We ran r2SCAN on orthorhombic perovskite SrOsO<sub>3</sub> and found that its formation energy is -1.9 eV per atom.

We ran r2SCAN on tetragonal ClF<sub>5</sub> (#85) and found that its magnetic moment is 0.0 μB per atom.

When orthorhombic DySI (#59) is calculated with rev-vdW-DF2 (remark: 4f levels left out), the calculated band gap is 2.5 eV.

We ran r2SCANh on rhombohedral CdS<sub>2</sub>O<sub>6</sub> (#148) and found that its magnetic moment is 0.0 μB per atom.

When VPSe3 (Cmc21) is calculated with r2SCAN, the largest altermagnetic splitting is 0.02 eV, the mean altermagnetic splitting is 0.005 eV and the lead of the best altermagnetic order over the best other is 0.0 meV per magnetic atom.

When hexagonal LaIrSn (#189) is calculated with r2SCAN, the bulk modulus is 112 GPa.

We ran r2SCAN+U on orthorhombic Li<sub>2</sub>Co<sub>2</sub>VO<sub>4</sub>(AsO<sub>4</sub>) (#38) and found that its largest atomic moment is 2.60 μB, its magnetisation is 0.00 T and its lead of parallel spins over the best other order is -2.5 meV per magnetic atom.

When InHf2SbO8 (P2) is calculated with r2SCANh, the calculated least direct gap is 4.83 eV, the density is 8.27 g/cm³ and the energy above competing phases is 29 meV/atom.

We ran r2SCAN on monoclinic Hg<sub>9</sub>Te (#4) and found that its calculated band gap is 0.0 eV.

When orthorhombic Li<sub>2</sub>CoS<sub>2</sub> (#24) is calculated with r2SCAN, the calculated least direct gap is 1.55 eV.

We ran HSE06 on cubic Sr<sub>2</sub>AlOsO<sub>6</sub> (#225) and found that its formation energy is -2.4 eV per atom.

We ran r2SCAN on orthorhombic Sr<sub>2</sub>Ir<sub>2</sub>CuSi<sub>3</sub> (#38) and found that its volume is 19 Å³ per atom.

When monoclinic NaVMoO<sub>6</sub> (#8) is calculated with G0W0 with the Bethe-Salpeter equation (from r2SCAN), the calculated optical gap by G0W0 and the Bethe-Salpeter equation is 3.29 eV, the energy of the lowest direct exciton by G0W0 and the Bethe-Salpeter equation is 3.32 eV and the calculated binding energy of the exciton that the optical gap counts is 1.49 eV.

When orthorhombic Be<sub>6</sub>C<sub>16</sub>N<sub>3</sub> (#65) (nonmagnetic calculation) is calculated with r2SCAN, the volume is 8 Å³ per atom.

We ran PBE on tetragonal Pt<sub>2</sub>P (#139) and found that its volume is 16 Å³ per atom.

We ran r2SCAN on tetragonal Sr<sub>4</sub>FeRuO<sub>8</sub> (#123) (remark: the magnetic order is undecided) and found that its largest atomic moment is 3.21 μB, its magnetisation is 0.37 T, its size of the spin polarisation at Fermi level is 51 % and its lead of parallel spins over the best other order is 1 meV per magnetic atom.